Simulation summary

Cu3Ni (P63/mmc) | DFT (PBEsol) | formation energy: 0.02 eV/atom
CsKGe2P2 (P3m1) | PET-OMat-S (machine-learned potential) | formation energy: -0.27 eV/atom
ScTa2Sn4 (I4/mmm) | PET-MAD-S 1.6 (machine-learned potential) | formation energy: 0.08 eV/atom
ZrTiPd2Si2 (R3m) | OFR2 | formation energy: -0.74 eV/atom
BaZnSi (P63/mmc) | rMS-RPBEl | formation energy: -0.35 eV/atom
Ba2InSnP (P21/m) | DFT (r2SCAN) | formation energy: -0.92 eV/atom
TaZrSTe3 (P3m1) | rev-vdW-DF2 | formation energy: -0.84 eV/atom
SrRu2Ga5 (Immm) | DFT (LDA) (remark: doubtful: it includes the strain energy of another functional's geometry) | formation energy: -0.34 eV/atom